DFT results

| Formula | Symmetry | Functional | Transverse wave speed c_T in a polycrystalline solid [km/s] | θ_D from elastic constants [K] |
|---|---|---|---|---|
| La4Al3PtGe4 | C2 | PET-OMAD-S (machine-learned potential) | 2.251 | 264.0 |
| YInP2O8 | I-4m2 | LDA | 3.680 | 549.6 |